Simulation summary

[LAK on r²SCAN geometries] amorphous InGaZnO4 of low density (5.24 g/cm³), O atom (bonded to 1 In, 1 Ga and 1 Zn; 3.47 Å from the defect) at an O vacancy holding one H (charge -1; as H on metal; the missing O was bonded to 2 Ga and 2 Zn; nearest metals Ga at 1.8 Å, Zn at 2.5 Å, Ga at 2.9 Å, In at 3.3 Å and Zn at 3.5 Å) (remark: such values missed their lab check; a learned potential made the glass; it may ionize in a larger cell; metals trap two of the electrons, and in HSE06 such forms are almost never as stable as charge +1; includes a lasting rearrangement of the glass): C_Q (e²qQ/h) of ¹⁷O = 4.28 MHz